At the r2SCAN meta-GGA level, the Lomer dislocation in ZnS in F-43m (Burgers vector 1/2⟨110⟩, line along ⟨110⟩, glide plane (001), lowest core structure found, dipole array with cores 19 Å apart) (remark: not checked against measurements; the crystal between the cell's cores is strongly sheared) shows a smallest bond angle (at the Zn core) of 82 degrees, a largest bond angle (at the Zn core) of 140 degrees, a lowest change in an atom's Voronoi volume from the bulk (at the Zn core) of -7.8 % and a highest change in an atom's Voronoi volume from the bulk (at the Zn core) of 22.2 %.
At the r2SCAN meta-GGA level, the perfect dislocation with an angle of 60° between Burgers vector and line direction in InAs in F-43m (Burgers vector 1/2⟨110⟩, line along ⟨110⟩, glide plane (111), core structure: glide set, with a 5/7 ring and a single period, dipole array with cores 21 Å apart) (remark: not checked against measurements; the cell has little or no gap, so it may not be converged) shows a smallest bond angle (at the In core) of 92 degrees and a largest bond angle (at the In core) of 145 degrees.
According to r2SCAN meta-GGA, the 1/6⟨20-23⟩ partial dislocation in AlN in P63mc (Burgers vector 1/6⟨2-203⟩, line along ⟨11-20⟩, fault plane (0001), lowest core structure found, dipole array with cores 16 Å apart) (remark: not checked against measurements) has a smallest bond angle (at the N core) of 80 degrees, a largest bond angle (at the N core) of 177 degrees, a lowest change in an atom's Voronoi volume from the bulk (at the N core) of -12.9 % and a highest change in an atom's Voronoi volume from the bulk (at the N core) of 17.5 %.
According to r2SCAN meta-GGA, the Shockley partial with its Burgers vector at 90° to the dislocation line in AlP in F-43m (Burgers vector 1/6⟨112⟩, line along ⟨110⟩, glide plane (111), core structure: glide set, with the single-period reconstruction, dipole array with cores 19 Å apart) (remark: not checked against measurements; the cell has little or no gap, so it may not be converged) has a smallest bond angle (at the P core) of 97 degrees and a largest bond angle (at the P core) of 133 degrees.
According to r2SCAN meta-GGA, the Shockley partial with its Burgers vector at 30° to the dislocation line in BAs in F-43m (Burgers vector 1/6⟨112⟩, line along ⟨110⟩, glide plane (111), core structure: glide set, with its core atoms paired along the line, dipole array with cores 16 Å apart) (remark: not checked against measurements) has a smallest bond angle (at the B core) of 87 degrees, a largest bond angle (at the B core) of 130 degrees, a lowest change in an atom's Voronoi volume from the bulk (at the B core) of -8.0 % and a highest change in an atom's Voronoi volume from the bulk (at the B core) of 12.6 %.
At the r2SCAN meta-GGA level, the perfect dislocation with an angle of 60° between Burgers vector and line direction in ZnSe in F-43m (Burgers vector 1/2⟨110⟩, line along ⟨110⟩, glide plane (111), core structure: glide set, with a 5/7 ring and a single period, dipole array with cores 20 Å apart) (remark: not checked against measurements) shows a smallest bond angle (at the Se core) of 85 degrees, a largest bond angle (at the Se core) of 133 degrees, a lowest change in an atom's Voronoi volume from the bulk (at the Se core) of -6.7 % and a highest change in an atom's Voronoi volume from the bulk (at the Se core) of 12.6 %.
According to r2SCAN meta-GGA, the Lomer dislocation in Si in Fd-3m (Burgers vector 1/2⟨110⟩, line along ⟨110⟩, glide plane (001), core structure: 5/7 ring, dipole array with cores 19 Å apart) (remark: not checked against measurements; the crystal between the cell's cores is strongly sheared) has a smallest bond angle (at the core) of 96 degrees, a largest bond angle (at the core) of 129 degrees, a lowest change in an atom's Voronoi volume from the bulk (at the core) of -10.9 % and a highest change in an atom's Voronoi volume from the bulk (at the core) of 20.7 %.
At the r2SCAN meta-GGA level, the 90° Shockley partial dislocation on the basal plane in SiC in P63mc (4H polytype, Burgers vector 1/3⟨1-100⟩, line along ⟨11-20⟩, glide plane (0001), core structure: glide set, with the single-period reconstruction, dipole array with cores 19 Å apart) (remark: not checked against measurements) shows a smallest bond angle (at the Si core) of 95 degrees, a largest bond angle (at the Si core) of 134 degrees, a lowest change in an atom's Voronoi volume from the bulk (at the Si core) of -5.6 % and a highest change in an atom's Voronoi volume from the bulk (at the Si core) of 13.2 %.
According to r2SCAN meta-GGA, the Shockley partial with its Burgers vector at 90° to the dislocation line in ZnTe in F-43m (Burgers vector 1/6⟨112⟩, line along ⟨110⟩, glide plane (111), core structure: glide set, unreconstructed, dipole array with cores 20 Å apart) (remark: not checked against measurements) has a smallest bond angle (at the Te core) of 97 degrees, a largest bond angle (at the Te core) of 121 degrees, a lowest change in an atom's Voronoi volume from the bulk (at the Te core) of -3.6 % and a highest change in an atom's Voronoi volume from the bulk (at the Te core) of 7.8 %.
According to r2SCAN meta-GGA, the vacancy-type Frank partial dislocation in GaAs in F-43m (Burgers vector 1/3⟨111⟩, line along ⟨110⟩, fault plane (111), core structure: 5/7 ring, with every atom fourfold, dipole array with cores 17 Å apart) (remark: not checked against measurements; the cell has little or no gap, so it may not be converged) has a smallest bond angle (at the As core) of 83 degrees and a largest bond angle (at the As core) of 139 degrees.
According to r2SCAN meta-GGA, the Shockley partial with its Burgers vector at 30° to the dislocation line in CdTe in F-43m (Burgers vector 1/6⟨112⟩, line along ⟨110⟩, glide plane (111), lowest core structure found, dipole array with cores 22 Å apart) (remark: not checked against measurements) has a smallest bond angle (at the Cd core) of 93 degrees, a largest bond angle (at the Cd core) of 125 degrees, a lowest change in an atom's Voronoi volume from the bulk (at the Cd core) of -2.0 % and a highest change in an atom's Voronoi volume from the bulk (at the Cd core) of 15.5 %.
According to r2SCAN meta-GGA, the Shockley partial with its Burgers vector at 90° to the dislocation line in Ge in Fd-3m (Burgers vector 1/6⟨112⟩, line along ⟨110⟩, glide plane (111), core structure: glide set, with the double-period reconstruction, dipole array with cores 20 Å apart) (remark: not checked against measurements) has a smallest bond angle (at the core) of 94 degrees, a largest bond angle (at the core) of 134 degrees, a lowest change in an atom's Voronoi volume from the bulk (at the core) of -5.8 % and a highest change in an atom's Voronoi volume from the bulk (at the core) of 7.2 %.
According to r2SCAN meta-GGA, the perfect 60° dislocation in BP in F-43m (Burgers vector 1/2⟨110⟩, line along ⟨110⟩, glide plane (111), core structure: glide set, with a 5/7 ring and a single period, dipole array with cores 16 Å apart) (remark: not checked against measurements; the cell has little or no gap, so it may not be converged) has a smallest bond angle (at the P core) of 89 degrees and a largest bond angle (at the P core) of 136 degrees.
At the r2SCAN meta-GGA level, the Lomer edge dislocation in BN in F-43m (Burgers vector 1/2⟨110⟩, line along ⟨110⟩, glide plane (001), lowest core structure found, dipole array with cores 11 Å apart) (remark: not checked against measurements; the crystal between the cell's cores is strongly sheared) shows a smallest bond angle (at the N core) of 96 degrees, a largest bond angle (at the N core) of 127 degrees, a lowest change in an atom's Voronoi volume from the bulk (at the N core) of -14.0 % and a highest change in an atom's Voronoi volume from the bulk (at the N core) of 24.0 %.
According to r2SCAN meta-GGA, the 30° Shockley partial in C in Fd-3m (Burgers vector 1/6⟨112⟩, line along ⟨110⟩, glide plane (111), core structure: glide set, with its core atoms paired along the line, dipole array with cores 11 Å apart) (remark: not checked against measurements) has a smallest bond angle (at the core) of 91 degrees, a largest bond angle (at the core) of 125 degrees, a lowest change in an atom's Voronoi volume from the bulk (at the core) of -6.0 % and a highest change in an atom's Voronoi volume from the bulk (at the core) of 9.7 %.